{"compound": "Sc7Hf2", "space_group": "P-31m", "method": "r²SCAN", "lattice constant a [angstrom]": 5.600, "c-axis length [angstrom]": 8.014}